{"formula": "Ir₆Zn₅Ge", "sg": "No. 65", "xc": "PET-MAD-S 1.6 (machine-learned potential)", "lowest optical-branch frequency at the BZ center (negative for an imaginary mode) [cm^-1]": 49.33}